Calculated properties

When a neutral interstitial O atom (O_i) in Ir8 Pt1 [I4/mmm] (27 atoms/cell) is calculated with SG4, the DOS within ~0.4 eV of E_F is 1.001 states/eV per atom.
When the (11-20) surface of SnGe3 [R-3] (5.2 Å film) is calculated with GGA-PBEsol, the E_vac − E_F is 4.53 eV.
When TiSn3SSe7 [Pm] is calculated with DFT-LDA, the calculated E_gap (HOMO-LUMO) is 0.000 eV.
When As at the Ga position (As_Ga) in Ga1 In1 O4 Zn1 [R3m] (1-in-4 replacement) is calculated with vdW-DF-C09 (remark: doubtful: it includes the strain energy of another functional's geometry), the ΔE_sub is 3.51 eV.